DFT results

At the LDA level, the (111) cubic RuIr3 surface (Pm-3m) (4.4 Å thick layer) shows a WF of 5.30 eV.
At the WC level, the (110) surface of LaAgInGa (F-43m) (5.0 Å film) (remark: doubtful: the gap is so narrow that the bands may be crossed or inverted) shows a computed energy gap of 0.04 eV.
At the HSEsol level, the (100) tetragonal Ti2NiAl surface (I4/mmm) (10.3 Å thick layer) (remark: doubtful: it includes the strain energy of another functional's geometry) shows a specific surface energy of 2.06 J m⁻².
At the PET-OMat-S (machine-learned potential) level, orthorhombic CrCo2 (Cmcm) shows a G_VRH of 113.4 GPa, a Hill Young's modulus EH of 289.3 GPa, a polycrystalline Poisson's ratio ν (Hill average) of 0.276, a polycrystalline longitudinal sound velocity of 6.436 km s⁻¹, an isotropic aggregate VS of 3.581 km s⁻¹ and a θD^el of 539.9 K.
At the r²SCAN level, the (100) orthorhombic Ba2Au2Sn surface (Immm) (4.8 Å thick layer) shows a mean nearest-neighbour (NN) spacing of 2.930 Å, a vertical distance between the film's topmost and bottommost nuclei of 2.810 Å and a minimum nearest-neighbour distance of 2.657 Å.
According to r2SCAN+SOC, the (100) orthorhombic VPt2Pd6 surface (Fmmm) (3.8 Å thick layer) (remark: doubtful: it includes the strain energy of another functional's geometry) has a specific surface energy of 1.87 J m⁻².
According to HSE06+D3(BJ), Li2IrI2Br4 (C2/m) (remark: doubtful: a missing or small moment may come from starting with too little spin, or none) has a computed energy gap of 0.00 eV.
At the SevenNet-0 (machine-learned potential) level, Fe6Ga4Si5Ge3 (Amm2) shows a heat of formation of -0.27 eV per atom.